{"formula": "Cu₂ZnSiS₄ (110)/CdZnTe₂ (001) [zincblende (100)] stack", "xc": "r2SCAN+rVV10", "work of separation W_sep [J/m^2]": 0.336, "shortest interfacial contact distance [Å]": 2.39, "interface dipole potential [eV]": 0.0250}